LuBiCl6 (space group C2) was studied in HSE06, where its calculated band gap equals 5.01 eV.
Within HSE06, CrNaSe2 (space group R-3m, no. 166) is found to have a calculated band gap of 1.43 eV.
Within HSE06, Cs5S2F (space group C2/c, no. 15) is found to have a calculated band gap of 3.27 eV.
K3PaU2As6 (space group C2/m) was studied in HSE06, where its calculated band gap equals 1.13 eV.
NpCdK2O6 (space group Fm-3m, no. 225) was studied in r2SCAN, where its calculated band gap equals 0.00 eV.
Within HSE06, K3Ba2TcO6 (space group C2/m) is found to have a calculated band gap of 1.65 eV.
MgCu2S2 (space group P-3m1, no. 164) was studied in HSE06, where its calculated band gap equals 2.14 eV.
Within r2SCAN, MoSb2 (space group Cmc21, no. 36) is found to have a calculated band gap of 0.00 eV.
Within HSE06, NpTh4S10 (space group I4/m, no. 87) is found to have a calculated band gap of 2.39 eV.
Ge5Si11 (space group P1, no. 1) was studied in HSE06, where its calculated band gap equals 1.08 eV.
MnLiNaCl6 (space group P312, no. 149) was studied in HSE06, where its calculated band gap equals 2.11 eV.
C12H22N6O10 (space group P-1) was studied in HSE06, where its calculated band gap equals 4.25 eV.